{"formula": "Hf2 Pt2 S5 Se3", "case": "isolated sheet", "xc": "PBEsol", "E_mix (reference: HfPtSe4 and HfPtS4 sheets of the same type) [meV/atom]": -19.70}